First-principles data

HfTiSi2 in Pmn21 by SevenNet-l3i5 (machine-learned potential) → mean atomic volume 16.1 Å³ per atom
monoclinic In5GaAs6 in Cm, No. 8 by PET-OMat-S+D3(BJ) (machine-learned potential) → formation energy from the elements -0.18 eV per atom
cubic Ta4GeC3 in P-43m, No. 215 by DFT (r2SCAN) → lattice parameter a 5.053 Å
Janus SnSSe in P3m1, sheet, 5 layers by HSE06@PBE (remark: doubtful) → conduction band minimum below the vacuum level 4.84 eV
trigonal ordered WS0.5Se0.5Te in P3m1, No. 156, Sb on the Te site (site 1 of 2), 1 in 8 by DFT-LDA (remark: doubtful: it includes the strain energy of another functional's geometry) → substitutional energy 0.89 eV
tetragonal cesium superoxide(001) surface, 10.7 Å film by DFT (PBEsol) → average nearest-neighbour interatomic distance 1.855 Å, film thickness (nucleus to nucleus) 8.404 Å, shortest interatomic contact 1.340 Å
orthorhombic NbMoS4 in Pmn21, No. 31 by PET-MAD-S 1.6 (machine-learned potential) → mean atomic volume 18.8 Å³ per atom
α-zirconium(10-10) surface in P63/mmc, No. 194, 13.8 Å film by DFT (r2SCAN) → electronic DOS in a window of about ±0.4 eV centered on the Fermi energy 1.170 states/eV per atom
fluorite-type niobium dihydride, F on the H site, 1 in 16 by SevenNet-0 (machine-learned potential) → substitutional energy -2.12 eV
GeCSi6 in Cm by PET-MAD-S 1.6 (machine-learned potential) (remark: doubtful: the cell and its end members may not have kept one structure) → ΔE_mix vs. C2/m GeSi3 and C2/m CSi3 -129.9 meV per atom
PdAg2 in Immm, (001) surface, 4.3 Å film by revPBE → calculated band gap 0.00 eV
MgZnHgTe3 in Imm2, (100) surface, 11.2 Å film by DFT (PBE) (remark: doubtful: it includes the strain energy of another functional's geometry) → surface energy per unit area 0.27 J m⁻²
TaC (tantalum carbide), (110) thin film, about 10 Å thick, with Zr for the outermost Ta by DFT (PBE) → calculated band gap 0.00 eV
hexagonal KSr2AsI2(11-20) surface in P-6m2, No. 187, 9.0 Å film by HSE06@PBE → calculated minimum vertical band gap 1.402 eV
CaB3C3 in R3m, Zr substituting for Ca, 1 in 4 by DFT (PBEsol) → average nearest-neighbor distance at the 12-coordinate dopant site 2.578 Å, relative variation of the volume per atom -3.540 %
1T-hafnium disulfide in P-3m1, No. 164, two-dimensional (2D) nanosheet, 2 layers by DFT-LDA → conduction band minimum below the vacuum level 5.49 eV